Al3 Ba3 Ga2 (P63/mmc), potassium at the barium position (KBa) (14-fold site), 1 in every 12 substituted / hybrid DFT (HSE06) (remark: doubtful: it includes the strain energy of another functional's geometry) / ΔE_sub 1.36 eV
Co2 Pt1 (C2/m), (100) face, 3.9 Å thick film / DFT (r2SCAN) / near-Fermi-level density of states (DOS, window half-width ≈ 0.2 eV) 0.851 states/eV per atom / spin polarisation in the vicinity of the Fermi level -62.18 % / maximum site-projected spin moment 2.221 μB
Ba2 Ga3 In1 Mg4 (P-4m2), lithium at the magnesium position (LiMg) (site 2 of 3), 1 in every 16 substituted / HSE12s / near-Fermi-level density of states (DOS, window half-width ≈ 0.4 eV) 0.563 states/eV per atom
Co1 P1 Te1 (Pca21), (100) face, 5.8 Å thick film / evGW0@r2SCAN / calculated min. direct gap 0.715 eV